Crystal & Space group & Theory & Density of states N(E) averaged over approximately E$_{F}$ ± 0.4 eV [states/eV per atom] \\
\hline
ZrTiTaGe2 & Cmmm & MS2 & 0.504 \\